When SnVCl6 in P-31c is calculated with r2SCAN+U+rVV10 shifted to the HSE06 gap, the long-wavelength refractive index is 1.98, the high-frequency dielectric constant is 3.90, the refractive index at 589 nm is 2.46, the double refraction at long wavelengths is 0.188, the birefringence value (Δn) at λ = 589 nm is 0.817 and the photon energy at which the direct absorption coefficient reaches 1 μm⁻¹ is 2.08 eV.